Computed values

We ran PET-MAD (a learned potential) on Si migration along the Si⁰–Si¹⁺–O pathway at the Si(001)/SiO2 interface (model A, entry 16, Si–Si distance 2.34 Å, Si–O–Si angle 139°) and found that its E_f (relative to the atom in c-Si) is 4.44 eV.